Relaxed structures from a DFT study of interstitial O near the interface of amorphous HfO2 on monolayer MoS2

They can include metastable forms and reference structures, such as a clean host or a free molecule. Learned potentials proposed many of the starting structures, and made any amorphous part.

A periodic cell (H8Hf46Mo16O97S32, charge -2), relaxed in r2SCAN+rVV10:
199
Lattice="12.6898 0 0 0 10.9897 0 0 0 19.6023" pbc="T T T"
S 1.144 1.012 1.53
S 4.311 1.015 1.521
S 7.496 1.027 1.52
S 2.72 3.765 1.533
S 5.897 3.774 1.502
S 9.101 3.781 1.519
S 12.266 3.775 1.518
S 1.151 6.539 1.524
S 4.294 6.527 1.532
S 7.498 6.523 1.528
S 10.673 6.543 1.518
S 2.729 9.264 1.527
S 5.902 9.258 1.546
S 12.263 9.266 1.509
S 10.673 1.016 1.553
S 9.078 9.289 1.572
Mo 2.733 0.103 3.091
Mo 5.903 0.11 3.083
Mo 9.067 0.124 3.109
Mo 12.258 0.086 3.102
Mo 1.149 2.852 3.096
Mo 4.321 2.854 3.076
Mo 7.493 2.867 3.061
Mo 10.68 2.878 3.086
Mo 2.728 5.602 3.085
Mo 5.906 5.602 3.065
Mo 9.081 5.612 3.076
Mo 12.263 5.614 3.073
Mo 7.481 8.345 3.102
Mo 1.143 8.359 3.085
Mo 4.315 8.355 3.1
Mo 10.686 8.369 3.095
S 1.146 1.014 4.647
S 4.321 1.025 4.641
S 7.471 1.05 4.643
S 10.669 1.049 4.648
S 2.749 3.775 4.642
S 5.912 3.775 4.616
S 9.076 3.786 4.629
S 12.264 3.803 4.631
S 1.154 6.52 4.643
S 4.328 6.507 4.629
S 7.49 6.508 4.631
S 10.668 6.52 4.631
S 9.075 9.253 4.638
S 2.732 9.264 4.655
S 5.901 9.271 4.661
S 12.266 9.26 4.651
H 8.982 10.139 6.655
H 11.303 7.424 6.965
H 8.999 3.403 7.099
O 2.491 1.992 7.176
O 12.128 2.583 7.348
O 12.018 10.684 7.276
O 9.226 10.791 7.323
H 6.33 5.475 7.436
O 12.183 7.503 7.356
Hf 10.808 1.181 7.489
O 1.652 4.762 7.589
O 6.684 6.37 7.581
O 3.692 6.683 7.573
O 5.393 3.924 7.758
O 4.375 9.816 7.811
O 8.944 2.864 7.908
O 1.972 9.777 7.964
Hf 3.662 4.795 8.218
Hf 3.146 0.508 8.3
O 5.21 1.138 8.274
Hf 1.124 2.847 8.323
O 11.103 4.981 8.331
O 7.581 9.053 8.444
Hf 0.041 9.277 8.412
Hf 0.164 5.837 8.517
Hf 6.636 2.643 8.666
Hf 3.339 8.235 8.66
Hf 6.012 10.272 8.88
O 1.375 7.5 9.014
O 7.557 0.733 9.236
O 1.146 1.133 9.32
O 9.141 6.466 9.338
Hf 7.222 7.134 9.262
O 10.527 0.765 9.399
O 10.743 8.899 9.354
Hf 9.145 10.125 9.373
O 3.078 3.235 9.5
Hf 9.628 4.417 9.567
O 7.495 4.463 9.566
O 5.325 8.132 9.603
O 0.792 4.279 9.984
O 3.693 5.64 10.076
O 3.262 0.108 10.287
O 12.198 6.585 10.343
O 0.539 9.679 10.345
O 6.013 2.605 10.545
O 11.206 3.246 10.48
Hf 10.226 7.383 10.848
O 3.092 8.246 10.808
O 8.477 8.612 10.781
O 5.912 10.631 10.821
O 8.659 2.715 10.944
O 6.575 6.313 11.097
Hf 0.979 7.863 11.148
Hf 1.238 0.497 11.211
O 8.985 0.012 11.3
Hf 10.425 1.634 11.284
Hf 2.794 4.091 11.319
O 10.261 5.372 11.323
Hf 7.21 1.157 11.424
Hf 4.643 6.913 11.378
Hf 6.88 4.259 11.562
Hf 12.214 4.735 11.591
O 1.495 5.692 11.914
Hf 4.126 10.23 11.886
O 2 2.259 12.029
O 11.691 8.3 12.006
O 12.109 0.765 12.191
O 4.869 4.513 12.176
O 5.303 8.629 12.42
O 2.179 10.287 12.513
Hf 8.323 9.388 12.719
O 9.362 7.481 12.875
O 4.667 0.706 13.019
O 6.975 2.578 13.024
O 8.265 4.795 13.037
O 12.574 3.54 13.072
O 1.42 7.991 13.06
O 7.274 0.033 13.193
O 9.931 1.889 13.262
O 3.785 6.678 13.26
O 2.739 4.179 13.591
O 9.985 9.906 13.6
O 12.17 6.224 13.775
Hf 11.185 8.101 13.889
Hf 1.396 2.655 14.051
Hf 1.752 6.193 14.05
Hf 11.202 0.505 14.199
O 6.087 6.073 14.186
O 7.259 8.417 14.24
Hf 8.689 3.201 14.313
Hf 5.176 7.92 14.328
Hf 6.008 1.092 14.409
Hf 4.616 4.665 14.386
Hf 8.147 6.459 14.375
Hf 1.656 9.503 14.424
O 1.734 0.62 14.632
O 12.267 9.713 14.575
O 3.672 9.264 14.749
O 4.824 2.687 15.023
O 10.064 6.768 15.212
O 12.483 1.896 15.264
O 10.397 3.701 15.425
O 0.83 4.751 15.381
O 1.357 7.625 15.407
O 7.987 4.715 15.529
O 3.381 5.831 15.537
O 7.583 2.034 15.574
Hf 11.559 5.371 15.646
O 5.863 10.571 15.685
O 10.095 0.915 15.755
O 2.289 2.745 16.02
O 9.292 9.247 16.226
O 5.398 8.073 16.324
O 7.828 7.097 16.384
O 5.359 4.663 16.544
O 1.761 9.805 16.585
Hf 1.302 0.826 16.661
Hf 7.165 9.175 16.724
Hf 3.968 9.677 16.797
Hf 11.325 2.379 16.957
Hf 4.26 2.576 17.002
O 11.828 7.045 16.952
O 3.366 0.7 17.222
O 12.045 0.308 17.282
Hf 1.335 4.106 17.288
Hf 7.226 5.284 17.311
Hf 9.84 7.604 17.343
O 11.938 4.331 17.386
Hf 3.881 6.043 17.475
Hf 1.083 7.895 17.53
Hf 10.1 10.672 17.505
Hf 7.726 1.866 17.566
O 3.26 7.995 17.696
O 8.011 10.847 17.761
O 5.781 1.763 17.92
O 0.609 2.337 17.945
O 1.794 5.981 17.943
O 9.809 1.766 18.142
O 3.342 4.037 18.052
O 9.26 5.748 18.059
O 5.536 9.833 18.159
O 7.684 3.689 18.305
H 5.697 10.763 18.399
O 5.731 6.289 18.493
O 7.887 8.214 18.46
O 10.502 9.031 18.518
H 9.712 5.059 18.556
H 6.026 7.153 18.82
O 0.776 8.791 19.116
H 8.043 8.832 19.185

A periodic cell (H8Hf46Mo16O97S32, charge +1, net moment 1 μB), relaxed in r2SCAN+rVV10:
199
Lattice="12.6898 0 0 0 10.9897 0 0 0 19.6023" pbc="T T T"
S 11.05 0.767 1.417
S 9.457 3.526 1.435
S 12.683 3.525 1.441
S 11.068 6.247 1.422
S 1.587 0.768 1.452
S 4.709 0.763 1.531
S 7.849 0.763 1.471
S 3.157 3.512 1.532
S 6.266 3.524 1.516
S 1.597 6.246 1.51
S 7.848 6.266 1.505
S 0.069 8.95 1.471
S 3.177 8.995 1.534
S 9.432 8.995 1.498
S 4.696 6.255 1.593
S 6.276 8.988 1.559
Mo 1.55 2.587 3.035
Mo 7.885 2.606 3.013
Mo 11.066 2.614 2.967
Mo 12.655 5.347 3.009
Mo 9.476 5.35 2.999
Mo 11.059 8.075 2.966
Mo 9.468 10.845 3
Mo 12.659 10.857 2.959
Mo 4.717 2.588 3.096
Mo 3.127 5.327 3.112
Mo 6.306 5.336 3.094
Mo 1.596 8.064 3.068
Mo 4.718 8.084 3.133
Mo 7.882 8.085 3.082
Mo 3.124 10.831 3.075
Mo 6.294 10.832 3.074
S 11.055 0.797 4.52
S 9.498 3.518 4.545
S 12.637 3.519 4.543
S 11.062 6.265 4.542
S 12.639 9.024 4.503
S 1.5 0.754 4.579
S 4.709 0.75 4.641
S 7.904 0.784 4.571
S 3.111 3.484 4.641
S 6.336 3.491 4.628
S 1.515 6.244 4.629
S 7.928 6.245 4.616
S 9.512 9.014 4.571
S 4.726 6.234 4.674
S 3.123 9.011 4.662
S 6.324 9.011 4.666
H 8.939 10.133 6.684
O 2.349 2.035 7.144
H 8.908 3.489 7.118
H 11.147 7.506 7.075
O 11.928 10.711 7.239
O 12.007 2.643 7.298
O 12.071 7.575 7.349
O 9.139 10.847 7.297
H 6.243 5.587 7.393
Hf 10.73 1.207 7.51
O 6.613 6.479 7.517
O 3.571 6.776 7.523
O 1.542 4.838 7.571
O 5.279 4.018 7.719
O 4.267 9.9 7.817
O 8.82 2.943 7.916
O 1.869 9.85 7.969
Hf 3.556 4.893 8.207
Hf 3.033 0.587 8.308
O 5.095 1.224 8.267
Hf 1.001 2.924 8.29
O 11.008 5.057 8.344
Hf 12.633 9.34 8.436
Hf 0.063 5.921 8.529
O 7.476 9.132 8.453
Hf 6.514 2.737 8.655
Hf 3.235 8.306 8.661
Hf 5.906 10.357 8.884
O 1.266 7.586 9.033
O 7.448 0.818 9.23
Hf 7.109 7.198 9.246
O 1.003 1.228 9.318
O 9.035 6.556 9.339
O 10.443 0.826 9.409
O 10.629 8.973 9.358
Hf 9.028 10.2 9.391
O 2.964 3.32 9.473
Hf 9.507 4.504 9.567
O 7.369 4.572 9.553
O 5.211 8.204 9.602
O 0.702 4.364 9.989
O 3.571 5.745 10.06
O 3.119 0.213 10.298
O 12.089 6.674 10.356
O 0.425 9.764 10.366
O 5.896 2.703 10.536
O 11.097 3.325 10.475
O 2.977 8.345 10.828
O 8.366 8.704 10.801
O 5.78 10.73 10.823
O 8.542 2.817 10.945
Hf 10.108 7.47 10.858
O 6.46 6.406 11.099
Hf 1.111 0.591 11.209
Hf 0.872 7.951 11.186
O 8.861 0.109 11.307
Hf 10.299 1.725 11.293
Hf 2.654 4.178 11.285
O 10.141 5.456 11.332
Hf 7.087 1.253 11.422
Hf 4.53 7.001 11.389
Hf 6.757 4.357 11.556
Hf 12.089 4.813 11.57
O 1.367 5.8 11.93
Hf 3.997 10.317 11.878
O 1.868 2.365 12.036
O 11.573 8.383 12.026
O 11.989 0.87 12.215
O 4.743 4.624 12.178
O 5.167 8.723 12.453
O 2.046 10.381 12.536
Hf 8.188 9.485 12.738
O 9.226 7.578 12.907
O 6.84 2.669 13.027
O 4.51 0.772 13.056
O 12.448 3.669 13.099
O 8.123 4.898 13.051
O 1.289 8.089 13.129
O 7.133 0.129 13.198
O 9.806 1.989 13.271
O 3.655 6.777 13.273
O 2.602 4.295 13.599
O 9.857 10.017 13.608
O 12.065 6.363 13.848
Hf 11.041 8.209 13.9
Hf 1.625 6.266 14.049
Hf 1.268 2.766 14.052
Hf 11.08 0.606 14.198
O 5.953 6.186 14.212
Hf 8.548 3.295 14.306
O 7.116 8.528 14.291
Hf 5.863 1.178 14.415
Hf 4.49 4.769 14.369
Hf 8.008 6.558 14.392
Hf 5.022 8.02 14.36
Hf 1.525 9.642 14.438
O 12.138 9.804 14.623
O 1.618 0.721 14.663
O 3.5 9.341 14.842
O 4.699 2.799 15.036
O 12.368 2 15.291
O 9.937 6.875 15.256
O 10.271 3.794 15.434
O 0.701 4.86 15.401
O 7.868 4.812 15.546
O 3.259 5.955 15.54
O 1.243 7.716 15.515
O 7.45 2.126 15.578
Hf 11.414 5.457 15.65
O 5.708 10.65 15.716
O 9.985 1.019 15.771
O 2.171 2.872 16.042
O 9.143 9.353 16.23
O 7.687 7.195 16.416
O 5.214 8.138 16.388
O 5.231 4.772 16.569
Hf 1.173 0.968 16.684
Hf 7.025 9.266 16.72
O 1.568 9.921 16.706
Hf 3.837 9.811 16.856
Hf 11.194 2.491 16.973
Hf 4.138 2.737 17.013
O 11.724 7.174 16.996
O 3.242 0.823 17.24
O 11.927 0.429 17.335
Hf 1.209 4.235 17.293
Hf 7.11 5.371 17.322
Hf 9.699 7.713 17.334
O 11.802 4.45 17.409
Hf 0.915 8 17.423
Hf 3.776 6.215 17.454
Hf 9.966 10.791 17.488
Hf 7.59 1.966 17.563
O 3.055 8.162 17.813
O 7.872 10.945 17.767
O 5.646 1.901 17.943
O 1.622 6.169 17.889
O 0.491 2.469 17.966
O 3.201 4.232 18.063
O 9.158 5.858 18.071
O 9.679 1.855 18.163
O 5.417 9.913 18.218
O 7.593 3.786 18.332
H 5.601 10.841 18.445
H 9.649 5.142 18.487
O 5.627 6.414 18.506
O 7.808 8.33 18.479
O 10.448 9.144 18.488
H 5.943 7.29 18.786
H 7.956 9 19.155
O 0.334 8.817 19.592

A periodic cell (H8Hf46Mo16O97S32, charge -1, net moment 1 μB), relaxed in r2SCAN+rVV10:
199
Lattice="12.6898 0 0 0 10.9897 0 0 0 19.6023" pbc="T T T"
S 12.67 8.991 1.32
S 10.946 0.813 1.438
S 12.575 3.572 1.446
S 10.957 6.3 1.431
S 1.482 0.824 1.454
S 4.618 0.823 1.52
S 7.758 0.822 1.482
S 3.054 3.564 1.525
S 6.173 3.576 1.513
S 9.366 3.572 1.453
S 1.485 6.292 1.495
S 7.757 6.315 1.509
S 3.081 9.06 1.514
S 9.334 9.061 1.508
S 4.594 6.314 1.569
S 6.19 9.047 1.552
Mo 1.448 2.651 3.039
Mo 7.789 2.658 3.03
Mo 10.972 2.67 2.992
Mo 9.367 5.393 3.02
Mo 12.553 5.4 3.006
Mo 1.452 8.145 3.022
Mo 11.014 8.164 2.968
Mo 12.56 10.844 2.961
Mo 9.366 10.899 3.026
Mo 4.619 2.646 3.092
Mo 3.028 5.387 3.094
Mo 6.201 5.391 3.087
Mo 4.619 8.142 3.116
Mo 7.778 8.13 3.089
Mo 3.03 10.892 3.062
Mo 6.196 10.892 3.078
S 10.977 0.833 4.537
S 10.966 6.339 4.538
S 12.562 9.065 4.547
S 1.394 0.794 4.566
S 4.603 0.809 4.642
S 7.797 0.836 4.595
S 3.016 3.555 4.638
S 6.228 3.551 4.631
S 9.397 3.566 4.572
S 12.545 3.585 4.556
S 1.414 6.321 4.604
S 7.816 6.294 4.622
S 9.425 9.049 4.571
S 3.005 9.065 4.633
S 4.618 6.296 4.66
S 6.214 9.066 4.665
H 8.941 10.119 6.643
H 11.263 7.478 6.929
H 8.882 3.457 7.09
O 2.378 2.019 7.172
O 12.022 2.623 7.343
O 11.974 10.696 7.258
O 9.165 10.795 7.294
Hf 10.756 1.173 7.448
H 6.248 5.562 7.387
O 12.127 7.548 7.355
O 1.562 4.809 7.595
O 6.605 6.451 7.552
O 3.595 6.746 7.558
O 5.301 3.991 7.743
O 4.294 9.871 7.828
O 8.801 2.947 7.914
O 1.898 9.825 7.991
Hf 3.575 4.862 8.211
Hf 3.061 0.562 8.309
O 5.122 1.199 8.278
Hf 1.024 2.894 8.306
O 11.034 5.03 8.351
Hf 12.663 9.311 8.435
Hf 0.085 5.897 8.524
O 7.494 9.101 8.459
Hf 6.543 2.715 8.651
Hf 3.261 8.284 8.673
Hf 5.932 10.332 8.884
O 1.294 7.554 9.047
O 7.473 0.787 9.226
O 1.04 1.198 9.334
O 9.06 6.527 9.336
Hf 7.13 7.171 9.258
O 10.443 0.818 9.368
O 10.662 8.952 9.363
Hf 9.058 10.175 9.368
O 2.995 3.294 9.492
Hf 9.529 4.474 9.56
O 7.39 4.556 9.57
O 5.234 8.177 9.618
O 0.734 4.333 10.014
O 3.594 5.712 10.075
O 3.157 0.181 10.302
O 12.111 6.645 10.354
O 0.455 9.734 10.371
O 5.929 2.674 10.539
O 11.124 3.305 10.477
O 3.002 8.315 10.837
O 8.395 8.674 10.794
O 5.815 10.7 10.826
O 8.575 2.783 10.927
Hf 10.135 7.442 10.851
O 6.489 6.385 11.117
Hf 1.147 0.556 11.216
Hf 0.896 7.918 11.185
O 8.895 0.077 11.294
Hf 10.333 1.69 11.263
Hf 2.666 4.155 11.289
O 10.163 5.43 11.329
Hf 7.124 1.225 11.414
Hf 4.555 6.969 11.394
Hf 6.782 4.33 11.561
Hf 12.111 4.793 11.579
O 1.388 5.783 11.937
Hf 4.029 10.289 11.883
O 1.905 2.327 12.046
O 11.601 8.352 12.022
O 12.016 0.837 12.195
O 4.776 4.598 12.186
O 5.198 8.696 12.449
O 2.083 10.349 12.542
Hf 8.221 9.456 12.725
O 9.261 7.55 12.896
O 6.879 2.64 13.021
O 8.16 4.866 13.042
O 4.549 0.746 13.054
O 12.484 3.632 13.09
O 1.31 8.065 13.125
O 7.173 0.104 13.192
O 9.838 1.963 13.248
O 3.681 6.755 13.277
O 2.631 4.27 13.599
O 9.89 9.986 13.595
O 12.087 6.324 13.834
Hf 11.074 8.18 13.899
Hf 1.301 2.735 14.053
Hf 1.652 6.252 14.062
Hf 11.107 0.582 14.186
O 5.983 6.158 14.202
Hf 8.586 3.265 14.304
O 7.151 8.495 14.266
Hf 5.905 1.151 14.413
Hf 4.518 4.744 14.373
Hf 8.041 6.53 14.382
Hf 5.061 7.995 14.356
Hf 1.553 9.601 14.449
O 12.165 9.783 14.608
O 1.647 0.689 14.66
O 3.539 9.317 14.828
O 4.73 2.767 15.025
O 9.968 6.848 15.241
O 12.395 1.971 15.274
O 10.302 3.767 15.423
O 0.729 4.83 15.396
O 7.89 4.783 15.528
O 3.287 5.927 15.54
O 1.266 7.695 15.507
O 7.487 2.098 15.575
Hf 11.446 5.435 15.655
O 5.75 10.62 15.698
O 10.012 0.988 15.752
O 2.198 2.841 16.032
O 9.179 9.323 16.218
O 7.721 7.168 16.393
O 5.259 8.12 16.372
O 5.26 4.741 16.552
Hf 1.203 0.932 16.68
Hf 7.062 9.237 16.728
O 1.606 9.889 16.693
Hf 3.872 9.776 16.846
Hf 11.225 2.459 16.964
Hf 4.168 2.699 17.004
O 11.76 7.135 16.977
O 3.274 0.79 17.222
O 11.954 0.401 17.312
Hf 1.237 4.2 17.293
Hf 7.144 5.348 17.314
Hf 9.737 7.686 17.332
O 11.836 4.414 17.399
Hf 3.8 6.17 17.462
Hf 0.949 7.974 17.473
Hf 9.997 10.758 17.485
Hf 7.622 1.938 17.568
O 3.099 8.118 17.781
O 7.907 10.915 17.753
O 5.674 1.863 17.917
O 1.658 6.127 17.881
O 0.519 2.433 17.952
O 3.232 4.189 18.047
O 9.203 5.806 18.012
O 9.707 1.835 18.135
O 5.453 9.877 18.196
O 7.613 3.76 18.309
H 9.653 5.135 18.535
O 5.656 6.375 18.48
O 7.849 8.285 18.461
O 10.49 9.115 18.462
H 5.631 10.791 18.474
H 5.954 7.228 18.833
H 7.998 8.894 19.194
O 0.455 8.74 19.434

A periodic cell (H8Hf46Mo16O97S32, charge -2), relaxed in r2SCAN+rVV10:
199
Lattice="12.6898 0 0 0 10.9897 0 0 0 19.6023" pbc="T T T"
S 12.667 9.236 1.163
S 10.971 6.586 1.437
S 1.433 1.112 1.538
S 4.602 1.137 1.546
S 7.765 1.138 1.496
S 10.989 1.1 1.51
S 12.582 3.847 1.504
S 6.17 3.877 1.538
S 9.385 3.853 1.484
S 1.506 6.57 1.524
S 7.766 6.602 1.509
S 3.066 9.391 1.508
S 6.194 9.369 1.543
S 9.357 9.403 1.481
S 3.04 3.856 1.578
S 4.591 6.621 1.577
Mo 11.051 8.482 2.918
Mo 9.369 0.228 3.049
Mo 9.369 5.693 3.029
Mo 12.562 5.695 3.03
Mo 1.42 8.462 2.987
Mo 3.022 0.213 3.093
Mo 6.199 0.215 3.086
Mo 12.537 0.18 3.114
Mo 1.447 2.95 3.115
Mo 4.62 2.951 3.127
Mo 7.791 2.964 3.054
Mo 10.973 2.965 3.059
Mo 3.043 5.689 3.129
Mo 6.205 5.705 3.095
Mo 7.792 8.438 3.058
Mo 4.619 8.455 3.102
S 10.966 6.667 4.517
S 9.442 9.332 4.536
S 1.417 1.098 4.642
S 7.791 1.138 4.618
S 10.939 1.134 4.62
S 6.235 3.873 4.648
S 9.384 3.887 4.607
S 12.539 3.904 4.619
S 1.419 6.649 4.608
S 7.823 6.621 4.616
S 12.555 9.325 4.567
S 2.994 9.354 4.62
S 6.228 9.366 4.646
S 4.614 1.105 4.665
S 3.035 3.868 4.695
S 4.635 6.628 4.666
H 8.987 10.099 6.619
H 11.375 7.417 6.785
H 8.916 3.39 7.088
O 2.436 1.999 7.217
O 12.163 7.489 7.342
O 11.944 10.66 7.274
O 9.153 10.759 7.305
O 12.048 2.573 7.363
H 6.253 5.46 7.391
Hf 10.738 1.16 7.459
O 1.56 4.744 7.608
O 6.61 6.348 7.559
O 3.609 6.653 7.569
O 5.308 3.895 7.755
O 4.293 9.788 7.83
O 8.852 2.858 7.902
O 1.896 9.75 7.978
Hf 3.576 4.765 8.203
Hf 3.066 0.486 8.31
O 5.127 1.11 8.286
Hf 1.039 2.83 8.338
O 11.028 4.964 8.347
Hf 12.656 9.259 8.41
Hf 0.082 5.83 8.517
O 7.498 9.02 8.451
Hf 6.551 2.622 8.654
Hf 3.259 8.199 8.667
Hf 5.934 10.244 8.881
O 1.298 7.476 9.049
O 7.475 0.705 9.231
Hf 7.133 7.096 9.25
O 1.051 1.108 9.328
O 9.055 6.443 9.338
O 10.434 0.753 9.38
O 10.664 8.875 9.356
Hf 9.065 10.103 9.357
O 3.002 3.218 9.516
O 7.404 4.447 9.564
Hf 9.539 4.396 9.561
O 5.238 8.093 9.612
O 0.725 4.252 10.016
O 3.595 5.627 10.072
O 3.163 0.098 10.301
O 12.112 6.566 10.351
O 0.45 9.656 10.356
O 5.93 2.58 10.539
O 11.12 3.228 10.483
Hf 10.135 7.364 10.842
O 3.008 8.235 10.828
O 8.394 8.591 10.784
O 5.817 10.607 10.824
O 8.571 2.693 10.941
O 6.49 6.288 11.102
Hf 1.15 0.47 11.214
Hf 0.892 7.846 11.167
Hf 10.333 1.609 11.269
Hf 2.68 4.076 11.306
O 10.167 5.353 11.326
O 8.896 10.977 11.294
Hf 7.124 1.131 11.417
Hf 4.558 6.881 11.382
Hf 6.787 4.233 11.556
Hf 12.116 4.719 11.592
O 1.393 5.689 11.932
Hf 4.026 10.193 11.88
O 1.904 2.235 12.044
O 11.598 8.273 12.018
O 12.017 0.745 12.193
O 4.777 4.496 12.18
O 5.2 8.603 12.441
O 2.079 10.252 12.531
Hf 8.22 9.358 12.718
O 9.258 7.455 12.882
O 6.872 2.543 13.025
O 8.163 4.763 13.035
O 4.55 0.645 13.054
O 12.476 3.528 13.082
O 1.311 7.968 13.103
O 7.175 0.006 13.192
O 9.832 1.859 13.254
O 3.68 6.658 13.26
O 2.636 4.164 13.597
O 9.888 9.882 13.589
O 12.076 6.207 13.79
Hf 11.072 8.072 13.893
Hf 1.294 2.634 14.05
Hf 1.657 6.16 14.056
Hf 11.107 0.477 14.181
O 5.979 6.053 14.189
O 7.148 8.386 14.248
Hf 8.577 3.159 14.309
Hf 5.059 7.891 14.347
Hf 5.905 1.045 14.417
Hf 4.52 4.635 14.375
Hf 8.036 6.427 14.37
Hf 1.546 9.485 14.446
O 12.159 9.677 14.6
O 1.631 0.58 14.652
O 3.538 9.216 14.813
O 4.725 2.656 15.021
O 9.957 6.726 15.215
O 12.385 1.869 15.266
O 10.289 3.657 15.418
O 0.732 4.718 15.376
O 7.876 4.679 15.518
O 3.292 5.825 15.528
O 1.258 7.588 15.471
O 7.484 1.991 15.585
Hf 11.448 5.32 15.627
O 10.007 0.874 15.743
O 5.75 10.511 15.689
O 2.189 2.723 16.022
O 9.167 9.211 16.201
O 7.715 7.06 16.384
O 5.258 8.013 16.359
O 5.254 4.632 16.538
Hf 1.192 0.814 16.672
Hf 7.056 9.127 16.73
O 1.602 9.772 16.682
Hf 3.858 9.653 16.839
O 11.748 7.009 16.921
Hf 11.217 2.348 16.961
Hf 4.159 2.573 16.998
O 3.264 0.672 17.213
O 11.945 0.288 17.297
Hf 1.229 4.081 17.283
Hf 7.135 5.243 17.308
Hf 9.736 7.569 17.315
O 11.833 4.302 17.374
Hf 3.788 6.045 17.459
Hf 0.938 7.848 17.498
Hf 9.986 10.642 17.473
Hf 7.615 1.829 17.584
O 3.1 7.993 17.764
O 7.9 10.803 17.752
O 5.666 1.748 17.912
O 0.506 2.317 17.944
O 1.665 5.989 17.874
O 3.228 4.056 18.034
O 9.182 5.705 18.021
O 9.7 1.722 18.126
O 5.44 9.763 18.179
O 7.605 3.656 18.302
O 10.491 8.995 18.424
O 5.642 6.244 18.478
O 7.85 8.19 18.456
H 5.616 10.672 18.475
H 9.605 5.044 18.58
H 5.923 7.088 18.863
H 8.003 8.798 19.191
O 0.399 8.415 19.344
